[BLYP] rhombohedral BaTiO3 [R3m]: orientationally averaged effective hole mass (harmonic average) = 1.652 mₑ
[PBE+D3(BJ)] ReMo2WSe8 [No. 187], under biaxial strain of -1% in the (0001) plane: highest spin moment of any atom = 0.000 Bohr magnetons, strain energy = 2.459 meV per atom, average in-plane stress (tensile positive) = -1.895 GPa